First-principles data

1. non-crystalline InGaZnO4, O atom (bonded to 2 In, 1 Ga and 1 Zn; to 1 In, 1 Ga and 1 Zn without the defect; 3.98 Å from the defect) at an O vacancy holding one H (charge +1; as H on metal; the missing O was bonded to 1 In, 1 Ga and 2 Zn; nearest metals Ga at 1.9 Å, In at 2.3 Å, Zn at 2.6 Å, Zn at 3.1 Å and In at 3.6 Å): r2SCAN meta-GGA (remark: not checked against measurements; a learned potential made the glass; includes a lasting rearrangement of the glass; without the cell's charged background, about 0.2 eV higher per unit of positive charge; with the core hole its sign may differ) initial-state O 1s binding-energy shift (relative to its element's mean in the defect-free film) -0.24 eV, initial-state O 1s binding-energy shift (relative to the same atom without the defect) 0.34 eV